compound, case, method, workfunction [eV]
CaLaPdAu, "(110) film, about 10 Å thick, with Ag for the outermost Au", r²SCAN, 2.7